Crystal  Symmetry  Functional  K_0 [GPa]
Ta2AgCu5  P4/mmm  GGA-PBEsol  191
Ba3As2Bi  P-62m  GGA-PBEsol  33
Cu2AuZn3  P4/mmm  GGA-PBEsol  138
Nb4WCr  P4/mmm  GGA-PBEsol  211
YGaAlN3  P63mc  PET-MAD-S 1.6 (machine-learned potential)  155
In3Al2GaSb6  C2/m  GGA-PBEsol  60
Li2RuIn  F-43m  HSE  81
SnSi2CGe2  Imm2  PET-MAD-S 1.6 (machine-learned potential)  94
YSc2In2N5  I4/mmm  GGA-PBEsol  183
Al3GaGeSb2Te  Cm  MACE-MPA-0 (machine-learned potential)  51
Hf2TiSnC4  P3m1  GGA-PBEsol  152
GaB3N4  P-43m  PET-OMAD-S (machine-learned potential)  307
In3GaAs3Sb  Pm  PET-MAD-S 1.6 (machine-learned potential)  53
HfZrN2  Pmma  PET-OMAD-S (machine-learned potential)  236
HfTaZn  Fmmm  GGA-PBEsol  155
WMoPt2Al4  Pmmm  GGA-PBEsol  192